kesterite Cu2ZnSiS4 [I-4], on the lattice of Cu2ZnGeS4 by AM05 => hole conductivity effective mass (directional harmonic mean) 0.984 m_e
Co2Sn3Pb [Fmm2] by PET-OMat-S (machine-learned potential) (remark: without LO-TO splitting) => highest optical phonon frequency at Γ 198 cm⁻¹
Mo2STe3 [P-3m1], P3m1 atomic arrangement with 14% mixed pairs by MS1 (remark: doubtful: it includes the strain energy of another functional's geometry) => formation energy per atom -0.36 eV per atom
CsZnP [P-6m2] by GGA-PBEsol => lowest optical-branch frequency at the BZ center (negative for an imaginary mode) 68.09 cm⁻¹